1. polar orthorhombic (Pca21) Hf0.5Zr0.5O2 with Cd on 9.38% of the cation sites and compensating vacancies on 4.69% of the O sites, stress-free, one quasi-random Zr15Hf14Cd3O61 cell, single domain, axis 1 the long one and 3 along the polarization as counted from fluorite: r2SCAN meta-GGA (remark: not checked against measurements; the polar phase is strongly distorted; a more distorted form of the stress-free polar phase is lower) d31 3.0 pm/V, d32 -4.2 pm/V, d15 23.3 pm/V, d24 28.1 pm/V
2. m-ZrO2, Mo_{Zr}, M_tot = 1 μ_B at q = +1, M_tot = 2 μ_B at q = 0: r2SCAN meta-GGA (remark: such energies were too low in their lab check) E_em for electron capture at q = +1 (vertical, if radiative) 1.11 eV, vertical photoionization energy for electron emission from charge state 0 2.92 eV
3. t-ZrO2 (space group P42/nmc) with uncompensated vacancies on 6.25% of the O sublattice, variable-cell relaxation to zero stress, Zr32O60 supercell: HSE06 on r²SCAN+rVV10 geometries (remark: the same calculation in r2SCAN+rVV10 missed its lab check) relative energy (polar Pca2_1 phase = 0) 8.4 meV per formula unit
4. zincblende Al0.75Sc0.25N with 2.08% In cation substitution, fully relaxed Al35Sc12InN48 supercell, one special quasi-random structure: r²SCAN+rVV10 effective coordination number of Al 4.0, average length of bonds to Al 1.908 Å, effective coordination number of Sc 4.0, average length of bonds to Sc 2.065 Å, effective coordination number of In 4.0, average length of bonds to In 2.117 Å